Computed values

Within DD-RSH-CAM, Sr replacing Mo (Sr<sub>Mo</sub>) in 2H-MoSe<sub>2</sub> [P6<sub>3</sub>/mmc] is found to have a nearest-neighbour Sr–Se distance, charge state 0 of 2.76 angstrom, a displacement of Sr from the lattice site in charge state 0 of 0.20 angstrom, a nearest-neighbour Sr–Se distance, charge state -1 of 2.79 angstrom, a displacement of Sr from the lattice site in charge state -1 of 0.02 angstrom, a nearest-neighbour Sr–Se distance, charge state -2 of 2.79 angstrom and a displacement of Sr from the lattice site in charge state -2 of 0.03 angstrom. Within ωB97M-V/SMD//B3LYP-D4, the cleavage of the Ga–N bond by HBr in water for the Ga(OH)<sub>2</sub>(H<sub>2</sub>O)-NHGa(OH)<sub>2</sub>(H<sub>2</sub>O) cluster model of GaN (3 additional explicit water molecules, 1 M preassociated etchant, incoming ligand binds to the metal first) (remark: this method missed its lab check; includes the metal's uptake of water; the metal may hold too few waters; forms with a further bridge, which can be much lower, were left out) is found to have an electronic energy change on forming the reactant complex from the isolated reactants of -107.4 kJ mol⁻¹. The O atom (of those within 4 Å) whose 1s level changes most at an O vacancy (charge 0) in amorphous In-Ga-Zn oxide (In:Ga:Zn = 1:1:4) was studied in r²SCAN with a full core hole (remark: such values missed their lab check; a learned potential made the glass; some sites may ionize in a larger cell; some sites include a lasting rearrangement of the glass), where its first-moment (centroid) shift ΔE of the O K-edge absorption versus the same atom in the defect-free host, mean for 25 sites equals -0.07 eV, its defect-induced shift of the O K-edge XAS centroid for the same atom (lowest of 25 sites) equals -0.46 eV, its shift of the intensity-weighted mean energy of the oxygen K-edge absorption from the same atom's defect-free value, maximum over 25 sites equals 0.29 eV, its 1σ scatter of the O K-edge XAS center-of-gravity shift over 25 sites equals 0.19 eV, its mean O K-edge XAS centroid shift for the 5 sites bonded to 1 Ga and 3 Zn, relative to the same atom in the defect-free structure equals -0.03 eV and its mean O K-edge XAS centroid shift for the 3 sites bonded to 2 In and 2 Zn, relative to the same atom in the defect-free structure equals 0.05 eV. H_i in a-In-Hf-O (In:Hf = 5:1) (average over sites) was studied in HSE06 (relaxed in HSE06) + transition-state theory with r²SCAN prefactors (remark: a learned potential made the glass; not checked against measurements), where its log₁₀ Γ (Γ in s⁻¹), minimum-barrier O-to-O proton hop, charge +1, T = 100 °C equals 4.6, its log₁₀ Γ (Γ in s⁻¹), minimum-barrier O-to-O proton hop, charge +1, T = 250 °C equals 7.0 and its log₁₀ Γ (Γ in s⁻¹), minimum-barrier O-to-O proton hop, charge +1, T = 400 °C equals 8.3. The band of the C-C stretch of CH bonded to two C and Ru (the lower in wavenumber of 2 such; one mode per cell) at the reacting site before the step O-Ru(C5H5)(CO)2* + H2O → O-Ru(OH)(CO)2* + CpH (earlier: RuCpEt(CO)2 binds at O-H and loses Et as C2H6) on α-cristobalite SiO<sub>2</sub>(101) with a single-silanol density of 4.9 nm⁻² (cell area 1.6 nm²) was studied in rev-vdW-DF2, where its avg. bond length (stretching bonds) equals 1.432 angstrom. solid Er(C9H15O2)3(bipy) (C9H15O2 has SMILES CC(C)C(=O)C=C([O-])C(C)C) (P-1 molecular crystal with 4 formula units in the primitive unit cell) was studied in r²SCAN+rVV10//rev-vdW-DF2 (remark: the same calculation in rev-vdW-DF2 missed its lab check on differences between like compounds), where its magnitude of the static lattice energy (vibrations neglected) equals 199.3 kJ mol⁻¹ and its enthalpy of sublimation at 298 K, estimated as the static sublimation energy minus 2RT equals 194.3 kJ mol⁻¹. Within rev-vdW-DF2, O diffusion into the Al/Ni-terminated NiAl(110) surface (initial state: most stable surface site, final state: most stable subsurface site down to 2.15 Å, moving atom: the most weakly adsorbed of 4 O per cell (5.7 nm⁻²), others remain adsorbed) (remark: not checked against measurements; metastable, as a structure with another adatom moved lies lower; the saddle leads to a state with another adatom moved) is found to have an effective barrier for the overall process, ZPE not included of 1.80 eV and a ZPE correction to the activation energy of -0.02 eV. Within LAK on r²SCAN geometries, a Zn atom (bonded to 2 O and 2 H; to 3 O without the defect; 1.55 Å from the defect) at an O vacancy holding two H (charge 0; as two H on metals; the missing O was bonded to 4 Zn; nearest metals Zn at 1.6 Å, Zn at 1.8 Å, Zn at 2.3 Å, Zn at 2.6 Å and Zn at 3.4 Å) in amorphous Ga-Zn mixed oxide with a molar Ga-to-Zn ratio of 1:2 (remark: such values missed their lab check; a learned potential made the glass; the sign means little, as η is near 1) is found to have a ⁶⁷Zn quadrupole coupling constant (C_Q) of 15.4 MHz.